Calculated properties

tantalum germanide Ta₂Ge (I4/mcm, no. 140) by r²SCAN+rVV10, for the best-conducting or the mean polarisation (remark: above a zero of ε1 at 1.42 eV that is too damped to count) => energy of the lowest plasmon for the best-conducting or the mean polarisation 20.72 eV
Y3GaTe2 (Immm) by DFT-r2SCAN => volume 28.4 Å³ per atom
copper magnesium vanadium oxide CuMg₂V₂O₈ (P1̄, no. 2) by r²SCAN+U => volume 12.2 Å³ per atom
NiRu₃Al₄ intermetallic (Im3̄m, no. 229) by DFT-r2SCAN => volume 12.9 Å³ per atom